DFT results

compound  case  method  remark  change in adsorption energy from the clean surface (positive if weaker) [eV]
atomic H adsorbed on Mo(110) precovered with 1.1 PhMe per nm²  simulation cell of 1.75 nm² in the surface plane  optB88-vdW//rev-vdW-DF2  the same calculation in rev-vdW-DF2 missed its lab check on clean surfaces; the clean surface's cell may differ in width  -0.01
adsorbed HCOO on the ruthenium (0001) surface already bearing 1.9 methylcyclopentadienyl groups per square nanometer  simulation cell of 1.59 nm² in the surface plane  RPBE//rev-vdW-DF2  the same calculation in rev-vdW-DF2 missed its lab check on clean surfaces; the clean surface's cell may differ in width  -0.06
CH3 adsorbed on Rh(111) precovered with 1.9 (Cp) per nm²  1.57 nm² cell  RPBE//rev-vdW-DF2  the same calculation in rev-vdW-DF2 missed its lab check on clean surfaces; the clean surface's cell may differ in width  -0.01